When the RbSbO₂(001) surface (C2/c) (4.7-Å-thick slab) is calculated with hybrid DFT (HSE06), the mean distance to the nearest neighbour is 2.120 Å, the distance between the film's outermost nuclei is 2.755 Å and the shortest distance between two atoms is 1.865 Å.
When a thin film exposing the (0001) face of Ag₃Cu (ca. 9 Å thick, outermost silver exchanged for gold) is calculated with DFT (PBEsol), the mean distance to the nearest neighbour is 2.744 Å, the height between the outermost atoms is 6.856 Å and the distance from a replaced site to the nearest atom of the rest of the film is 2.755 Å.
When a thin film exposing the (010) face of BeHg₄Te₅ (about 9 Å thick, orientation given in the ordered crystal's axes, with selenium in place of the outermost tellurium) is calculated with DFT (PBEsol), the mean distance to the nearest neighbour is 2.532 Å, the height between the outermost atoms is 6.804 Å and the distance from a replaced site to the nearest atom of the rest of the film is 2.185 Å.
When a (0001) film of MgAg3 (about 7 Å thick, with Zn for the outermost Ag) is calculated with DFT (PBEsol), the mean distance to the nearest neighbour is 2.805 Å, the height between the outermost atoms is 4.756 Å and the distance from a replaced site to the nearest atom of the rest of the film is 2.827 Å.